Simulation summary

Q: What does DFT-r2SCAN give for BaSr5SSe3Te2 in Cm?
A: The volume is 33.5 Å³/atom.

Q: What does MS-PBEl give for Li2CaOSe in P4/mmm, no. 123?
A: The calculated smallest direct gap is 3.168 eV.

Q: What does DFT-r2SCAN give for Pb3Sn3S4Se2 in P3m1, no. 156 (+2% uniaxial strain along [0001], other dimensions held) (remark: without LO-TO splitting)?
A: The top optical phonon is 233 cm-1.

Q: What does DFT-r2SCAN give for SnP3 in Pmm2 (on the lattice of SnAs3)?
A: The lowest optical phonon at the zone centre (negative if imaginary) is -303.9 cm⁻¹.

Task: estimate the PET-MAD-S 1.6 (machine-learned potential) result for Y3Au2Ge in P4/mmm.
Answer: elastic constant C44 24.53 GPa, Poisson's ratio (Hill average) 0.379, longitudinal speed of sound in a polycrystal 3.416 km/s, transverse speed of sound in a polycrystal 1.510 km/s and elastic Debye temperature 178.1 K

Q: What does PET-MAD-S 1.6 (machine-learned potential) give for ordered Zn0.5Mg0.5Se0.25Te0.75 in R3m, no. 160 (+1% uniaxial strain along [11-20])?
A: The lowest optical phonon at the zone centre (negative if imaginary) is 30.87 cm⁻¹.

Task: estimate the GFN1-xTB (tight binding) result for ordered GaP0.75Sb0.25 in I-42m, no. 121.
Answer: volume 23.8 Å³/atom

Q: What does DFT-PBEsol give for In6GaN2As5 in R3m?
A: The lowest optical phonon at the zone centre (negative if imaginary) is -47.24 cm⁻¹.